## RbAuBr₄ [P2₁/c]
DFT-HSE06 results
calculated Eg: 2.4 eV

## K₃Mg₂PaSe₆ [C2/m]
DFT-HSE06 results
calculated Eg: 2.9 eV

## Sr3Ga3Si2 [Cmcm]
DFT-r2SCAN results
calculated Eg: 0.0 eV

## K₂CuMnCl₆ [I4/mmm]
DFT-HSE06 results
calculated Eg: 1.3 eV